Computed values

| Crystal | Symmetry | System | Theory | Remark | Work function [eV] |
|---|---|---|---|---|---|
| U2PN2 | P-3m1 | (11-20) surface, 3.7 Å film | PBEsol | - | 2.97 |
| Ca2MgRh3 intermetallic | - | slab cut parallel to the (10-10) plane, with a thickness of about 10 Å, orientation given in the ordered crystal's own axes | rev-vdW-DF2 | - | 3.19 |
| Mn3ReO6 | P21/c | (010) surface, 10.5 Å film | PBEsol | not the ground state; doubtful: the cell isn't fully relaxed | 4.84 |
| Pt2Pd2Sn intermetallic | C2/m | (001) slab, thickness t = 13.3 Å | r²SCAN | - | 5.09 |
| Ca3ZnAl3Sn2 intermetallic | P-62m | (10-10) slab, thickness t = 6.3 Å | SCAN+rVV10 | - | 3.52 |
| TiRuAgAl intermetallic | I-4m2 | (100) slab, thickness t = 7.5 Å | r2SCAN+rVV10 | - | 4.24 |
| Ba2Au6AgZn intermetallic | C2/m | (010) slab, thickness t = 10.3 Å | HSE06 | - | 3.94 |
| BaRh4Sn6 | I-42m | (001) surface, 9.6 Å film | HSE12s | - | 4.35 |
| TiVMoCo intermetallic | F-43m | (110) slab, thickness t = 4.2 Å | PBEsol | - | 4.33 |
| RuIrCuAl intermetallic | P4mm | (110) slab, thickness t = 4.0 Å | vdW-DF3-opt1 | - | 5.10 |
| CaRhBi intermetallic | Pnma | (110) slab, thickness t = 7.9 Å | HSE06 | - | 3.51 |
| PdGeS3 | - | In substituting for Pd in a sheet, 1 in 4 | PBEsol | doubtful | 4.98 |
| platinum zinc silicide (Pt7ZnSi2) | I4/mmm | (100) slab, thickness t = 7.9 Å | LDA | - | 5.20 |
| Sc3Ta2NbC6 | C2/m | (010) surface, 14.3 Å film | r²SCAN | - | 3.76 |
| scandium zirconium nitride (Sc2Zr2N3) | - | slab cut parallel to the (001) plane, with a thickness of about 11 Å, orientation given in the ordered crystal's own axes | LDA | - | 3.64 |
| Mn6CN2 (11-20) surface | P-31m | thickness t = 7.1 Å | r²SCAN | doubtful | 3.48 |
| Hf2In5 intermetallic | P4/mbm | (100) slab, thickness t = 15.3 Å | PBEsol | - | 3.86 |
| hafnium titanium telluride (HfTi2Te6) | - | vanadium substitutional on Ti in a sheet, site fraction 1/8 | HSEsol | doubtful | 5.14 |
| Ag2Cu7 intermetallic | R-3 | (11-20) slab, thickness t = 6.8 Å | HSE06 | doubtful: the k-mesh, or the interpolation on it, may be too coarse | 4.27 |
| lanthanum rhodium palladium silicide (LaRhPdSi2) | I-4m2 | (100) slab, thickness t = 6.2 Å | r2SCAN+SOC | - | 3.79 |
| Rh8Ni intermetallic | I4/mmm | (110) slab, thickness t = 5.6 Å | r2SCAN+rVV10 | - | 5.06 |
| SrLa2 | - | (110) film, about 8 Å thick | PBEsol | - | 2.77 |
| NbW intermetallic | P4/nmm | (001) slab, thickness t = 6.5 Å | r²SCAN | - | 3.92 |
| La2Ni2Ga intermetallic | P4/mbm | (100) slab, thickness t = 3.6 Å | PBEsol | - | 2.44 |